Calculated properties

Crystal  Symmetry  Case  Method  a-axis length [Å]  b-axis lattice constant [Å]  c [Å]  ρ<sub>calc</sub> [g/cc]  Average distance from each atom to its closest neighbor [Å]  Shortest center-to-vertex distance in the O coordination polyhedron [Å]
Pt<sub>3</sub>TcO<sub>6</sub>  Cmmm  -1.5% (010) biaxial strain  r2SCAN  6.643  9.945  3.375  11.61  2.011  1.971